{"formula": "H-terminated Si(100)-(2×1) (one H per dimer atom)", "case": "surface Si atom (bonded to 3 Si, and to Si of the adsorbate; level with the adsorbate-free surface's top heavy atom) beside the adsorbed product of the step Si-H* + Si(OEt)4 → Si-Si(OEt)3* + EtOH, surface coverage 0.85 nm⁻²", "xc": "r²SCAN+rVV10", "remark": "the product may have lower forms", "shortest bond length Si-Si [Å]": 2.36, "longest bond length Si-Si [Å]": 2.42, "bond length Si-Si (to the adsorbate) [Å]": 2.35}